Calculations on RuO2 [P4_2/mnm, No. 136] (rutile-type structure, shear on (010) along [001], other stresses relaxed) with r²SCAN (remark: run without spin, though a magnetic state lies lower at the highest stress; past the first instability in r2SCAN) yield a ρv² of the slowest elastic wave under 26.2% shear strain of 24.8 GPa. Calculations on Ru [Fm-3m, No. 225] (stretched along [210], otherwise unconstrained) with r²SCAN (remark: past the first instability in r2SCAN) yield a minimum eigenvalue of the acoustic tensor at 7.5% tensile strain of 115.0 GPa, a minimum eigenvalue of the acoustic tensor at 10% tensile strain of 99.2 GPa and a minimum eigenvalue of the acoustic tensor at 15% tensile strain of 31.3 GPa. Calculations on AuAl2 [Fm-3m] (fluorite-type structure, in shear on (001) along [110], other stresses relaxed) with r²SCAN (remark: past the first instability in r2SCAN) yield a ρv² of the slowest elastic wave under 14% shear strain of -1.3 GPa and a ρv² of the slowest elastic wave under 22.8% shear strain of -18.8 GPa. Calculations on BAs [F-43m, No. 216] (shear plane (111), shear direction [11-2], constant isotropic confining pressure 4 GPa, all other stresses relaxed, stress and strain zeroed after pressurization) with r²SCAN yield a ρv² of the slowest elastic wave under 35% shear strain of 11.3 GPa.